DFT results

Q: What does r2SCAN molecular dynamics give for the recoil ejection of O from the surface of Si0.5Ge0.5(100)-(2×1), with one H on each dimer atom, then modified (added O: 6.5 per nm²) (kick along the outward normal to the O atom, which has 2 O-Si bonds to the surface and lies 1.21 Å below the highest atom, 1.22 nm² cell at 0 K) (remark: not checked against measurements)?
A: The outward kinetic energy left to the O once it has escaped (estimated after a recoil of 12.02 eV) is 0.12 eV and the outward kinetic energy left to the O once it has escaped (estimated after a recoil of 12.97 eV) is 1.65 eV.